Computed values

Compound & Symmetry & Functional & Crystal density [g/cm³] & Energy above the convex hull of competing phases [meV atom⁻¹] & Energy of cohesion [eV/atom] \\
\hline
La2 O5 Sr1 Zn1 & I4/mcm, tetragonal & r2SCAN meta-GGA & 6.36 & 36 & 5.86 \\